Calculated properties

DFT-r2SCAN predicts that the (0001) surface of SmOF (space group R-3m) (6.4 Å film) has a net magnetic moment μ of 1.7 Bohr magnetons per atom.

DFT-HSE06 predicts that the (110) surface of EuTiO3Cl (space group C2/m) (10.7 Å film) has a net magnetic moment μ of 1.0 Bohr magnetons per atom.

DFT-r2SCAN gives Y₂Co₂IrRh (space group C2/m, monoclinic) (remark: not the ground state) a net magnetic moment μ of 0.6 Bohr magnetons per atom.

optB86b-vdW gives the wurtzite manganese monotelluride(112̄0) surface (8.9 Å slab) (remark: not the ground state) a net magnetic moment μ of 2.5 Bohr magnetons per atom.

DFT-r2SCAN gives a slab cut parallel to the (010) plane of Mn₃Fe₂Co (slab thickness of about 8 Å, indexed in the ordered cell, Mn atoms nearest the surface replaced with Pt) (remark: doubtful: the cells may be in different spin or electronic states, so their differences needn't come from the stated change) a net magnetic moment μ of 2.3 Bohr magnetons per atom.

DFT-r2SCAN gives TaMnNi₃Rh₃ (space group Amm2, orthorhombic) a net magnetic moment μ of 0.7 Bohr magnetons per atom.

DFT-HSE06 gives the FeCu₈(001) surface (space group I4/mmm, tetragonal) (3.5 Å slab) (remark: not the ground state) a net magnetic moment μ of 0.4 Bohr magnetons per atom.

DFT-r2SCAN gives VPt₄S₃Se₇ (space group Cm, monoclinic) a net magnetic moment μ of 0.1 Bohr magnetons per atom.